- monoclinic HfO2 in P21/c, N on O's site next to interstitial Cu, charge -1, spin 1/2, on the O site with 4 Hf at a mean 2.20 Å, about C1 symmetry, nucleus: Cu with 3 O at 1.97 to 2.24 Å, 1 N at 2.11 Å and 6 Hf at 2.63 to 2.82 Å, part of the defect and with the most spin: PBEsol on HSE06 geometries (remark: not checked against measurements; this charge is never the stable one) e²Qq/h for ⁶³Cu -8.91 MHz